Simulation summary

orthorhombic ordered Cd0.5Zn0.5O in Pmc21, +0.75% biaxial strain parallel to (010) by B3LYP => theoretical lowest direct band-gap energy E_dir 1.953 eV